DFT results

| Formula | Space group | System | Method | Result |
|---|---|---|---|---|
| La2AsN | P4/mmm | - | PBEsol+D3(BJ) | ΔH$_f$ -1.1 eV/atom |
| VCdBr$_4$ | C2/m | 120° spin spiral | HSE06+D3(BJ) | calculated E$_g$ 2.8 eV |